near-interface V_Ga at SiO2/GaN(1-100), in the GaN, 0.6 Å away from interface 2, site bonded to 3 nitrogen and 1 oxygen atoms by hybrid DFT (HSE06) (remark: one site in one model; a metastable level; a nearby site is lower; a lower state of another sort isn't counted; includes a wider rearrangement of the stack; not converged with the cell's size; this method missed its lab check; includes rebonding) → vertical level above valence band of GaN (charge -2 to -1) 1.28 eV, relaxation energy after the vertical transition (charge -2 to -1) 1.69 eV, mass-weighted displacement ΔQ between the charge states (-1/-2) 25.8 amu^½ Å
gallium vacancy near the heterointerface of pseudomorphic Al0.25Ga0.75N grown on GaN(0001), 1.0 Å into GaN from interface 1, Ga-polarity (0001) face of GaN touching Al0.25Ga0.75N, 4 bonds to N by hybrid DFT (HSE06) (remark: one site in one model; a metastable level; the defect moves or rebonds away from this site; this method missed its lab check; includes rebonding) → vertical level above valence band of GaN (charge +3 to +2) 2.13 eV, relaxation energy after the vertical transition (charge +3 to +2) 1.20 eV, vertical level above valence band of GaN (charge +2 to +3) -0.23 eV, relaxation energy after the vertical transition (charge +2 to +3) 1.16 eV, mass-weighted displacement ΔQ between the charge states (+3/+2) 13.2 amu^½ Å
gallium vacancy near the heterointerface of pseudomorphic Al0.5Ga0.5N grown on GaN(0001), 4.2 Å deep in GaN from interface 2, the N-polar (000-1) face of GaN in contact with Al0.5Ga0.5N, 4-fold N coordinated by hybrid DFT (HSE06) (remark: one site in one model; a metastable level; the defect moves or rebonds away from this site; a broken-symmetry spin state; this method missed its lab check; includes rebonding) → vertical level above valence band of GaN (charge +2 to +1) 1.98 eV, relaxation energy after the vertical transition (charge +2 to +1) 1.05 eV, mass-weighted displacement ΔQ between the charge states (+2/+1) 12.0 amu^½ Å
interstitial oxygen close to the interface between Al2SiO5 and GaN(0001), 0.0 Å into the amorphous Al2SiO5 from interface 2, the N face, (000-1), of GaN against Al2SiO5, bonded to 1 Al + 3 Ga at charge +2, bonded to 1 Ga + 2 Si at charge -2 by hybrid DFT (HSE06) (remark: one site in one model; a metastable level; its depth differs with its charge; this method missed its lab check; includes rebonding) → vertical level above valence band of GaN (charge +1 to 0) 2.39 eV, relaxation energy after the vertical transition (charge +1 to 0) 2.16 eV, mass-weighted displacement ΔQ between the charge states (+1/0) 9.0 amu^½ Å